| compound | case | theory | remark | result |
|---|---|---|---|---|
| amorphous In2O3 | In atom (bonded to 5 O; 3.28 Å from the defect) at interstitial H (charge -1; as H on metal; nearest metals In at 1.8 Å, In at 2.0 Å, In at 3.1 Å, In at 3.2 Å and In at 3.2 Å) | LAK on r2SCAN geometries | such values missed their lab check, which had only other elements; a learned potential made the glass; usually not the lowest form at this charge | ¹¹⁵In NQCC (C_Q) 176 MHz |
| a-InGaZnO (In:Ga:Zn = 10:1:1) | In atom (bonded to 5 O; to 6 O without the defect; 2.39 Å from the defect) at an O vacancy (charge +2; the missing O was bonded to 4 In; nearest metals In at 2.1 Å, In at 2.4 Å, In at 2.4 Å, In at 2.7 Å and In at 3.6 Å) | HSE06 on r2SCAN geometries | such values missed their lab check, which had only other elements; a learned potential made the glass | ¹¹⁵In NQCC (C_Q) -199 MHz |
| a-InGaZnO (In:Ga:Zn = 2:3:1) | In atom (neighbours O at 2.08, 2.10 and 2.11 Å; H at 1.77 and 2.19 Å; nearest metal Ga at 3.19 Å; 1.77 Å from the defect) at an O vacancy holding two H (charge 0; as two H on metals; the missing O was bonded to 1 In and 2 Ga; nearest metals In at 1.9 Å, Ga at 2.0 Å, Ga at 2.5 Å, Ga at 3.2 Å and Ga at 3.6 Å) | r²SCAN | such values missed their lab check, which had only other elements; a learned potential made the glass; includes a lasting rearrangement of the glass | ¹¹⁵In NQCC (C_Q) -259 MHz; asymmetry ηQ of the quadrupole coupling tensor 0.32 |
| a-InGaZnO (In:Ga:Zn = 3:2:1) | In atom (with a share of the trapped electrons; neighbours O at 2.13, 2.19 and 2.25 Å; nearest metal In at 2.90 Å; 4.35 Å from the defect) at interstitial H (charge -1; as a hydroxyl; nearest metals In at 2.6 Å, Zn at 2.6 Å, In at 2.7 Å, Ga at 2.8 Å and Ga at 3.0 Å) | r²SCAN | such values missed their lab check, which had only other elements; a learned potential made the glass; it may ionize in a larger cell; metals trap two of the electrons, and in HSE06 such forms are almost never as stable as charge +1 | ¹¹⁵In NQCC (C_Q) -313 MHz; asymmetry ηQ of the quadrupole coupling tensor 0.72 |
| amorphous ternary oxide containing indium and zinc in a mole ratio of 2 to 1 | In atom (bonded to 6 O; to 5 O without the defect; 2.69 Å from the defect) at an O vacancy holding two H (charge +2; as one H on metal and a hydroxyl; the missing O was bonded to 3 In and 1 Zn; nearest metals In at 2.1 Å, In at 2.1 Å, In at 2.6 Å, Zn at 2.9 Å and In at 3.2 Å) | HSE06 on r2SCAN geometries | such values missed their lab check, which had only other elements; a learned potential made the glass | ¹¹⁵In NQCC (C_Q) 304 MHz |
| amorphous ternary oxide containing indium and zinc in a mole ratio of 5 to 1 | In atom (bonded to 5 O; 3.62 Å from the defect) at an O vacancy with one H 2.3 Å away (charge -1; as H on metal; the missing O was bonded to 1 In and 2 Zn; the metals nearest to the vacant site are Zn at 1.5 Å, Zn at 1.6 Å, In at 1.8 Å, In at 3.0 Å and In at 3.7 Å) | LAK on r2SCAN geometries | such values missed their lab check, which had only other elements; a learned potential made the glass; it may ionize in a larger cell; metals trap two of the electrons, and in HSE06 such forms are almost never as stable as charge +1 | ¹¹⁵In NQCC (C_Q) 112 MHz |
| amorphous ternary oxide containing indium and gallium in a mole ratio of 3 to 1 | In atom (bonded to 6 O; 3.51 Å from the defect) at an O vacancy holding two H (charge 0; as two H on metals; the missing O was bonded to 2 In and 2 Ga; nearest metals Ga at 1.8 Å, In at 2.3 Å, Ga at 2.5 Å, In at 2.6 Å and Ga at 3.5 Å) | HSE06 on r2SCAN geometries | such values missed their lab check, which had only other elements; a learned potential made the glass | ¹¹⁵In NQCC (C_Q) -86 MHz |
| amorphous ternary oxide containing indium and gallium in a mole ratio of 2 to 1 | In atom (bonded to 6 O at 2.09 to 2.40 Å), defect-free, melt-quenched sample 3 | HSE06 on r2SCAN geometries | such values missed their lab check, which had only other elements; a learned potential made the glass | ¹¹⁵In NQCC (C_Q) -188 MHz |
| a-InGaZnO (In:Ga:Zn = 5:1:3) | In atom (bonded to 5 O and 1 H; to 5 O without the defect; 1.96 Å from the defect) at interstitial H (charge -1; as H on metal; nearest metals In at 2.0 Å, In at 2.0 Å, Zn at 2.6 Å, Zn at 3.0 Å and Ga at 3.2 Å) | LAK on r2SCAN geometries | such values missed their lab check, which had only other elements; a learned potential made the glass; usually not the lowest form at this charge | ¹¹⁵In NQCC (C_Q) 154 MHz |
| a-InGaZnO (In:Ga:Zn = 4:1:1) | In atom (bonded to 6 O; to 5 O without the defect; 2.69 Å from the defect) at interstitial H (charge -1; as a hydroxyl; nearest metals Zn at 2.5 Å, In at 2.5 Å, In at 2.7 Å, In at 2.8 Å and In at 3.0 Å) | LAK on r2SCAN geometries | such values missed their lab check, which had only other elements; a learned potential made the glass; metals trap two of the electrons, and in HSE06 such forms are almost never as stable as charge +1; includes a lasting rearrangement of the glass | ¹¹⁵In NQCC (C_Q) -159 MHz |
| amorphous In-Ga-Zn oxide (In:Ga:Zn = 2:1:3) | In atom (bonded to 6 O; to 5 O without the defect; 3.81 Å from the defect) at an O vacancy with one H 3.6 Å away (charge -1; as H on metal; the missing O was bonded to 1 In, 2 Ga and 1 Zn; the metals nearest to the vacant site are Ga at 1.3 Å, In at 1.7 Å, Zn at 2.7 Å, Ga at 3.1 Å and Zn at 3.3 Å) | HSE06 on r2SCAN geometries | such values missed their lab check, which had only other elements; a learned potential made the glass; metals trap two of the electrons, and in HSE06 such forms are almost never as stable as charge +1 | ¹¹⁵In NQCC (C_Q) 180 MHz |
| a-InGaZnO (In:Ga:Zn = 5:1:6) | In atom (bonded to 5 O at 2.06 to 2.19 Å), defect-free, melt-quenched sample 5 | HSE06 on r2SCAN geometries | such values missed their lab check, which had only other elements; a learned potential made the glass | ¹¹⁵In NQCC (C_Q) 297 MHz |